Simulation summary

unsupported 5-cation-layer Hf0.5Zr0.5O2 (111) slab cleaved from the monoclinic P21/c phase, Hf planes alternating with Zr planes, HF coverage: 4 per 49 Å² cell on each face / PBEsol on r²SCAN+rVV10 geometries (remark: not checked against measurements; sensitive to the arrangement of H) / magnitude of the difference between its faces' vacuum levels 0.05 eV
slab model of the orthorhombic Pca21 HfO2 (100) surface (free-standing, 6 cation layers), polar axis [001], NH3-covered surfaces (1 NH3/25 Å² each) / r²SCAN on r²SCAN+rVV10 geometries (remark: not checked against measurements; sensitive to the arrangement of H) / magnitude of the difference between its faces' vacuum levels 1.22 eV